Simulation summary

Calculations on Ni$_6$O$_7$ (R$\bar{3}$) (double counting: following, bands: r2scan, kelvin: 600) with r2SCAN+DMFT at 600 K yield a resistivity's change with a tenth of the assumed scattering rate of 6 %, a paramagnet's power factor at 600 K by DMFT of 0.1 μW/(cm K²) and a paramagnet's electronic thermal conductivity at 600 K by DMFT of 4.2 W/(m K). With r2SCAN+DMFT at 600 K with a fixed double counting, we obtain for MnFe$_5$ (Amm2) a resistivity's change with a tenth of the assumed scattering rate of 10 %, a paramagnet's power factor at 600 K by DMFT of 0.1 μW/(cm K²) and a paramagnet's electronic thermal conductivity at 600 K by DMFT of 18.3 W/(m K). With r2SCAN+DMFT at 600 K, we obtain for SnV$_2$O$_6$ (P$\bar{3}$1m) a resistivity's change with a tenth of the assumed scattering rate of 29 % and a paramagnet's electronic thermal conductivity at 600 K by DMFT of 2.7 W/(m K). With r2SCAN+DMFT at 600 K with a fixed double counting, we obtain for FeCo$_2$B (Pnma) a resistivity's change with a tenth of the assumed scattering rate of 7 %, a paramagnet's power factor at 600 K by DMFT of 0.1 μW/(cm K²) and a paramagnet's electronic thermal conductivity at 600 K by DMFT of 15.0 W/(m K). Calculations on MnFe$_3$Ga$_2$ (C2/c) with r2SCAN+DMFT at 600 K with a fixed double counting yield a resistivity's change with a tenth of the assumed scattering rate of 4 %, a paramagnet's power factor at 600 K by DMFT of 0.0 μW/(cm K²) and a paramagnet's electronic thermal conductivity at 600 K by DMFT of 10.0 W/(m K). Calculations on TiFe7 (Pmmm) with r2SCAN+DMFT at 600 K with a fixed double counting yield a resistivity's change with a tenth of the assumed scattering rate of 10 %, a paramagnet's power factor at 600 K by DMFT of 0.4 μW/(cm K²) and a paramagnet's electronic thermal conductivity at 600 K by DMFT of 16.2 W/(m K). With r2SCAN+DMFT at 600 K, we obtain for LiNiO2 (C2/m) a resistivity's change with a tenth of the assumed scattering rate of 37 % and a paramagnet's electronic thermal conductivity at 600 K by DMFT of 1.8 W/(m K). With PBEsol+DMFT at 300 K with a fixed double counting, we obtain for Sr$_2$MnRuO$_6$ (I4/m) (double counting: fixed, bands: pbesol, kelvin: 300) a resistivity's change with a tenth of the assumed scattering rate of 6 %, a paramagnet's power factor at 300 K by DMFT of 0.9 μW/(cm K²) and a paramagnet's electronic thermal conductivity at 300 K by DMFT of 1.7 W/(m K). Calculations on NiOsO$_4$ (Cmmm) (u: 12.0, double counting: following, bands: r2scan, kelvin: 600) with r2SCAN+DMFT at 600 K with U = 12 eV yield a resistivity's change with a tenth of the assumed scattering rate of 27 %, a paramagnet's power factor at 600 K by DMFT of 0.1 μW/(cm K²) and a paramagnet's electronic thermal conductivity at 600 K by DMFT of 3.5 W/(m K). With r2SCAN+DMFT at 600 K with a fixed double counting, we obtain for Fe$_7$Ni$_3$ (C2/m) a resistivity's change with a tenth of the assumed scattering rate of 8 %, a paramagnet's power factor at 600 K by DMFT of 0.0 μW/(cm K²) and a paramagnet's electronic thermal conductivity at 600 K by DMFT of 18.4 W/(m K). Calculations on FeNi$_7$ (Fm$\bar{3}$m) with r2SCAN+DMFT at 600 K with a fixed double counting yield a resistivity's change with a tenth of the assumed scattering rate of 30 % and a paramagnet's electronic thermal conductivity at 600 K by DMFT of 29.0 W/(m K). With r2SCAN+DMFT at 600 K with a fixed double counting, we obtain for Mn3CoB4 (Pm) a resistivity's change with a tenth of the assumed scattering rate of 17 % and a paramagnet's electronic thermal conductivity at 600 K by DMFT of 12.7 W/(m K). With r2SCAN+DMFT at 600 K with a fixed double counting, we obtain for Fe$_8$Ir (I4/mmm) a resistivity's change with a tenth of the assumed scattering rate of 11 %, a paramagnet's power factor at 600 K by DMFT of 0.0 μW/(cm K²) and an electrons' thermal conductivity at 600 K by DMFT of 20.3 W/(m K). With r2SCAN+DMFT at 600 K with a fixed double counting, we obtain for V7Ir (Im-3m) a resistivity's change with a tenth of the assumed scattering rate of 82 %. Calculations on TbFeSi (P4/nmm) with r2SCAN+DMFT at 600 K with a fixed double counting yield a resistivity's change with a tenth of the assumed scattering rate of 70 %. With r2SCAN+DMFT at 600 K, we obtain for Sr5Ti5O13 (P4/m) (double counting: following, bands: r2scan, kelvin: 600) a resistivity's change with a tenth of the assumed scattering rate of 59 %. Calculations on Fe$_5$B$_2$ (C2/c) (double counting: fixed, bands: r2scan, kelvin: 600) with r2SCAN+DMFT at 600 K with a fixed double counting yield a resistivity's change with a tenth of the assumed scattering rate of 9 % and a paramagnet's electronic thermal conductivity at 600 K by DMFT of 14.4 W/(m K). Calculations on Al$_2$Ti$_7$O$_{15}$ (C2/m) (double counting: fixed, bands: r2scan, kelvin: 600) with r2SCAN+DMFT at 600 K with a fixed double counting yield a resistivity's change with a tenth of the assumed scattering rate of 65 %. With r2SCAN+DMFT at 600 K with a fixed double counting, we obtain for NbMn$_2$ Laves phase a resistivity's change with a tenth of the assumed scattering rate of 27 % and a paramagnet's electronic thermal conductivity at 600 K by DMFT of 15.6 W/(m K). Calculations on ScFeCo2 (Fm-3m) (double counting: fixed, bands: r2scan, kelvin: 600) with r2SCAN+DMFT at 600 K with a fixed double counting yield a resistivity's change with a tenth of the assumed scattering rate of 12 %, a paramagnet's power factor at 600 K by DMFT of 0.5 μW/(cm K²) and a paramagnet's electronic thermal conductivity at 600 K by DMFT of 12.0 W/(m K). With r2SCAN+DMFT at 600 K with a fixed double counting, we obtain for FeZn (P4/mmm) a resistivity's change with a tenth of the assumed scattering rate of 14 %, a paramagnet's power factor at 600 K by DMFT of 0.1 μW/(cm K²) and a paramagnet's electronic thermal conductivity at 600 K by DMFT of 12.7 W/(m K). With r2SCAN+DMFT at 600 K with a fixed double counting, we obtain for MnFe$_2$Ga$_3$ (C2/m) (double counting: fixed, bands: r2scan, kelvin: 600) a resistivity's change with a tenth of the assumed scattering rate of 5 %, a paramagnet's power factor at 600 K by DMFT of 0.0 μW/(cm K²) and a paramagnet's electronic thermal conductivity at 600 K by DMFT of 8.6 W/(m K). Calculations on ScMn$_6$Ge$_6$ (P6/mmm) with r2SCAN+DMFT at 600 K with a fixed double counting yield a resistivity's change with a tenth of the assumed scattering rate of 6 %, a paramagnet's power factor at 600 K by DMFT of 0.1 μW/(cm K²) and a paramagnet's electronic thermal conductivity at 600 K by DMFT of 8.6 W/(m K). Calculations on TiMn2Ga5 (I4/mmm) with r2SCAN+DMFT at 600 K with a fixed double counting yield a resistivity's change with a tenth of the assumed scattering rate of 3 %, a paramagnet's power factor at 600 K by DMFT of 0.0 μW/(cm K²) and an electrons' thermal conductivity at 600 K by DMFT of 8.22 W/(m K).